{"compound": "amorphous HfO2 with 6.7 OH per nm²", "system": "reaction [C2H3O2]* + Hf(NO3)4 → NO3* + [C2H3O2]Hf(NO3)3* at a full inhibitor layer of acetic acid (bound by AcOH + OH* → C2H3O2* + H2O; 6.7 per nm²), less one molecule per cell,, 1.19 nm² cell, gas at 10 Pa", "method": "transition-state theory on rev-vdW-DF2//r²SCAN+rVV10", "remark": "not checked against measurements; from a constrained structure, not a true saddle; one patch of a glass that a learned potential made; with estimated vibrations", "log10 k_fwd (k_fwd in s⁻¹, adsorbed reactant) at 250 °C": -5.0}